Computed values

Within r2SCAN molecular dynamics, one impact of a neutral 25 eV Kr atom on Cl-modified Si(100) (10.2 Cl nm⁻² added to the bare p(2×2) buckled-dimer reconstruction) (perpendicular incidence, target point 0.1 Å from the highest Si, line 1.85 Å from Cl lying 1.0 Å above the top and 0.10 Å from Si lying at the top, substrate at 0 K) (remark: one trajectory, not a mean) is found to have a maximum depth d_max of Kr below the topmost host atom (negative above it) of -1.20 angstrom, a minimum over time of the distance from the projectile to the nearest Cl atom of 2.31 angstrom, a minimum over time of the distance from the projectile to the nearest Si atom of 1.81 angstrom, a maximum Si recoil energy in the slab of 3.51 eV and a maximum Cl recoil energy in the slab of 3.47 eV.